Calculated properties

[HSE06 hybrid DFT] tetragonal Cs2NbCl4I2(100) surface [I4/mmm], thickness t = 11.6 Å: density of states within about 0.2 eV of the Fermi energy = 0.571 states/eV per atom
[HSE06 hybrid DFT] orthorhombic Ti2NbSi6(001) surface [C222], thickness t = 13.1 Å: theoretical bandgap = 0.00 eV
[HISS] Cu3Au-type CrPt3(311) surface, thickness t = 3.5 Å: theoretical bandgap = 0.00 eV
[HSE06 hybrid DFT] monoclinic In3Ga2P2As3 [Cm]: cell length a = 13.72 Å, b = 4.127 Å, unit cell dimension c = 10.14 Å
[HSE06 hybrid DFT] tetragonal Hf2Pt2InSb [I-42d]: theoretical bandgap = 1.21 eV
[PET-OMAD-S (machine-learned potential)] MgPt12Ga3 [P4/mmm], neutral Ga vacancy (site 1 of 2), 32-atom cell, from the pure elements: formation energy = 2.77 eV
[optB88-vdW] rhombohedral Nb3N2 [R-3c], neutral H in an interstitial position, supercell of 40 atoms, under niobium-rich conditions (remark: doubtful: it includes the strain energy of another functional's geometry): formation energy = 0.12 eV
[SevenNet-l3i5 (machine-learned potential)] 1T-niobium(IV) selenide, Sr atom occupying a Nb lattice site, 1-in-9 replacement (remark: doubtful: it includes the strain energy of another functional's geometry): substitution energy E_sub = 0.26 eV